Calculated properties

| formula | space group | system | functional | result |
|---|---|---|---|---|
| Br4SnSr | No. 12 | - | HSE06 hybrid DFT | calculated band gap 3.31 eV |
| BO6Sc3 | No. 62 | - | r2SCAN+rVV10 | density 3.73 g/cm³; energy above competing phases 35 meV/atom; cohesive energy 7.17 eV/atom |
| HfO3Zn | No. 148 | - | PBE0 | static dielectric constant 19.6 |
| CdInSbTe | No. 160 | gap: G0W0, wavelength: 365, period: 100, width: 30, height: 150 | Meep, on r2SCAN+rVV10 with the gap of G₀W₀@r2SCAN | wire-grid extinction ratio at 365 nm 23.9 dB; wire-grid transmittance at 365 nm 68 % |
| AsInTeZn(110) surface | No. 24 | - | r2SCAN+rVV10 | surface energy 0.62 J/m² |
| LiNbO3-type ZnSnO3 | R3c | - | r2SCAN meta-GGA | static dielectric constant 15.7 |
| BaPt4As6 | C2/c | - | r2SCAN meta-GGA | formation energy -0.78 eV per atom |
| ordered InAs0.5P0.5 | No. 115 | - | r2SCAN meta-GGA | shear modulus 31 GPa; Young's modulus 81 GPa |